According to RPBE on r2SCAN geometries, Re solute in Ti2N (P4_2/mnm) (chemical potentials bounded by the elemental phases or spontaneous vacancy formation, competing compounds not considered) (remark: the same calculation in r2SCAN missed its lab check) has an activation energy for Ti-vacancy-mediated diffusion at equilibrium under Ti-rich conditions, referenced to the most stable site of 6.54 eV and a N-rich equilibrium activation enthalpy of diffusion via V_Ti, with its most stable site as the zero of energy of 4.77 eV.